First-principles data

At the DFT-PBEsol level, Be2Zn3S3Te2 (R3m) shows a conduction-band effective mass of 0.20 m0.
According to TASK, NaAg3TiTe4 (#215) has a conduction-band effective mass of 2.22 m0.
According to vdW-DF3-opt2, Ge8H19AlCl2N2 (P21) has a conduction-band effective mass of 1.44 m0.
At the MVS level, TlAu2PO4 (#121) shows a conduction-band effective mass of 0.45 m0.
According to r²SCAN+D3(BJ), C14H8O2 (#14) (remark: doubtful) has a conduction-band effective mass of 2.59 m0.
At the DFT-PBEsol level, Ca2BiNbO6 (#12) (-3% [010] uniaxial strain, lateral dimensions fixed) (remark: doubtful) shows a conduction-band effective mass of 0.47 m0.
At the r²SCAN+rVV10 level, CsLuCl2Br2 (#160) (2 GPa) (remark: doubtful) shows a conduction-band effective mass of 1.55 m0.
According to LAK, ordered Mg0.25Zn0.75Po (#215) has a conduction-band effective mass of 0.02 m0.
At the SCAN level, LuNbO4 (#141) shows a conduction-band effective mass of 1.01 m0.
At the DFT-HSE06 level, C10H14O4Pt (#2) (biaxial ε∥ = +0.5%, (001) plane) shows a conduction-band effective mass of 2.62 m0.
At the SCAN level, Sn3PtS7Te (#160) shows a conduction-band effective mass of 0.58 m0.
At the DFT-PBEsol level, monoclinic Ba2BiTaO6 shows a conduction-band effective mass of 0.47 m0.
At the r²SCAN+D3(BJ) level, C3H12AlN (R3m) (+1.2% biaxial strain in the (11-20) plane) shows a conduction-band effective mass of 1.60 m0.
According to DFT-r2SCAN, CdHgZn2Te4 (Pm) (-1.2% biaxial strain in the (001) plane) has a conduction-band effective mass of 0.08 m0.
According to DFT-HSE06, CaIrO3-type MgSiO3 has a conduction-band effective mass of 0.39 m0.
According to DFT-r2SCAN, MgCdZn4Se6 (#156) (under uniaxial strain of -2.25% in the [1-100] direction) has a conduction-band effective mass of 0.13 m0.
At the LAK level, Na4Li4HfTiO8 (#2) (remark: doubtful) shows a conduction-band effective mass of 2.37 m0.
According to TPSS, MgSiN2 (Cm) (remark: doubtful) has a conduction-band effective mass of 0.49 m0.
At the OFR2 level, SbOBr (#129) shows a conduction-band effective mass of 0.36 m0.
At the DFT (LDA) level, Al6PAs2Sb3 (#8) shows a conduction-band effective mass of 0.12 m0.
According to rSCAN, MgZn5S5Se (#156) has a conduction-band effective mass of 0.19 m0.
At the DFT-r2SCAN level, rhombohedral perovskite BiAlO3 shows a conduction-band effective mass of 0.38 m0.
At the DFT-HSE06 level, Rb2NiBrCl2I (#38) shows a conduction-band effective mass of 1.08 m0.
According to DFT-r2SCAN, thortveitite (Sc2Si2O7) (#12) (3 GPa) has a conduction-band effective mass of 1.94 m0.